DFT results

The (310) surface of Sc2GaN3 [Cmc21] was studied in r2SCAN, where its surface energy equals 1.57 J/m².
Within r²SCAN+rVV10, a (1 0 0)-oriented Ba4PdP2 surface [I-42d, tetragonal] is found to have a surface energy of 0.66 J/m².